{"compound": "TaNbFe2B2", "space_group": "Amm2", "system": "neutral B vacancy (site 1 of 2), 30-atom cell", "method": "v2-sregTM", "DOS near EF (about ±0.4 eV) [states/eV per atom]": 0.482, "spin polarisation of the electronic states near the Fermi level [%]": -9.69, "net spin magnetisation per cell [Bohr magnetons]": 19.46, "max. atomic spin moment ms [Bohr magnetons]": 2.300}
{"compound": "(11-20) Al3InAs4 surface", "space_group": "P3m1, No. 156", "system": "10.2 Å film", "method": "PET-OMat-S (machine-learned potential)", "surface formation energy [J/m2]": 0.52}
{"compound": "(11-20) AgBa2LiP2 surface", "space_group": "P-6m2, No. 187", "system": "8.9 Å film", "method": "DFT (r2SCAN)", "surface formation energy [J/m2]": 0.77}
{"compound": "YCaB2O6", "space_group": "R-3, No. 148", "system": "Al_B defect, 1 in 8", "method": "DFT (PBEsol)", "substitution energy [eV]": -0.15}
{"compound": "Ta2Mo", "space_group": "C2/m", "system": "(100) surface, 8.0 Å film", "method": "N12", "remark": "doubtful: it includes the strain energy of another functional's geometry", "surface formation energy [J/m2]": 3.28}
{"compound": "In6AlP6Sb", "space_group": "R3m", "system": "neutral In vacancy (site 3 of 6), 42-atom cell", "method": "DFT-LDA", "remark": "doubtful", "net spin magnetisation per cell [Bohr magnetons]": 0.142, "max. atomic spin moment ms [Bohr magnetons]": 0.025}
{"compound": "(010) Sb3Te2Se2 surface", "space_group": "C2/m, No. 12", "system": "10.7 Å film", "method": "DFT (r2SCAN)", "mean nearest-neighbor separation [Å]": 2.723, "distance between the top and bottom atomic planes of the slab [Å]": 8.582, "min. internuclear distance [Å]": 2.543}
{"compound": "InGa2P3", "space_group": "C2/m", "system": "(100) surface, 17.9 Å film", "method": "DFT-LDA", "VBM depth below vacuum [eV]": 4.70}
{"compound": "Bi5Se8", "space_group": "F-43m", "system": "(001) surface, 6.0 Å film", "method": "HISS", "DOS near EF (about ±0.2 eV) [states/eV per atom]": 0.354}
{"compound": "In2Te5", "space_group": "P1, No. 1", "system": "Si_In defect (site 2 of 2), 1 in 8", "method": "HSE06+D3(BJ)", "substitution energy [eV]": 1.81}
{"compound": "VNb2HfN4", "space_group": "P3m1, No. 156", "method": "DFT (r2SCAN)", "cell length a [Å]": 2.964, "cell parameter along the c axis [Å]": 10.91}
{"compound": "Zr6NO2", "space_group": "Pnnm", "method": "hybrid DFT (HSE06)", "DOS near EF (about ±0.4 eV) [states/eV per atom]": 0.390}